DFT results

DFT (r2SCAN) gives Ti3Ta3C2N4 (P3m1) a ΔEf of -1.32 eV atom⁻¹.

DFT (LDA) gives GaAlNP (Pmc21) (remark: doubtful: it includes the strain energy of another functional's geometry) a ΔEf of -0.69 eV atom⁻¹.

r2SCAN+rVV10 predicts that Sn4Si3GeSe12 (P1) has a ΔEf of -0.45 eV atom⁻¹.

DFT (PBEsol) gives LiHfPdGa (F-43m) a ΔEf of -0.63 eV atom⁻¹.

AM05 predicts that PtCu2Al2 (P3m1) has a ΔEf of -0.43 eV atom⁻¹.

r2SCAN+SOC gives Sn3Si4 (R-3m) (remark: doubtful: it includes the strain energy of another functional's geometry) a ΔEf of 0.15 eV atom⁻¹.

GAM gives Zn3GaAlS6 (R3m) (remark: doubtful: it includes the strain energy of another functional's geometry) a ΔEf of -0.50 eV atom⁻¹.

hybrid DFT (HSE06) gives Ga4NPSbAs (I-4) a ΔEf of -0.30 eV atom⁻¹.

HSE06+D3(BJ) gives Nb2SO3 (Pm) a ΔEf of -1.95 eV atom⁻¹.

r2SCAN+rVV10 predicts that MnPd2Sn (Fm-3m) has a ΔEf of -0.57 eV atom⁻¹.

MACE-MPA-0 (machine-learned potential) predicts that Ta2V3Ni (R-3m) has a ΔEf of -0.15 eV atom⁻¹.

PBEsol+D3(BJ) predicts that PbBiF5 (C2/c) (remark: doubtful: it includes the strain energy of another functional's geometry) has a ΔEf of -2.28 eV atom⁻¹.

hybrid DFT (HSE06) gives Ag2CuPSe4 (I-4) a ΔEf of -0.23 eV atom⁻¹.

MACE-MPA-0 (machine-learned potential) predicts that Sc6AlN7 (Immm) has a ΔEf of -1.81 eV atom⁻¹.

rev-vdW-DF2 gives Zr2TiSe6 (C2/m) a ΔEf of -1.30 eV atom⁻¹.

DFT (r2SCAN) gives Ga4AlAsBi4 (R3m) a ΔEf of -0.06 eV atom⁻¹.

vdW-DF3-opt2 gives AgCd2InSe4 (I-42m) (remark: doubtful: it includes the strain energy of another functional's geometry) a ΔEf of -0.46 eV atom⁻¹.

DFT (PBEsol) gives VNbCN (P4/nmm) a ΔEf of -0.84 eV atom⁻¹.

PET-MAD-S 1.6 (machine-learned potential) predicts that ordered HfTa0.5Nb2.5S6 (P1) has a ΔEf of -1.32 eV atom⁻¹.

hybrid DFT (HSE06) predicts that Ta2W2CN3 (P3m1) (remark: doubtful: it includes the strain energy of another functional's geometry) has a ΔEf of -0.64 eV atom⁻¹.

DFT (PBEsol) gives CuSnBi (P63mc) a ΔEf of 0.08 eV atom⁻¹.

MS0 gives Pd4GeSi (P4/mmm) a ΔEf of -0.59 eV atom⁻¹.

PET-OMat-S (machine-learned potential) gives Pd2AgSn (P4/mmm) a ΔEf of -0.32 eV atom⁻¹.

MACE-MPA-0 (machine-learned potential) predicts that InGeTe (R-3m) (remark: doubtful: it includes the strain energy of another functional's geometry) has a ΔEf of -0.19 eV atom⁻¹.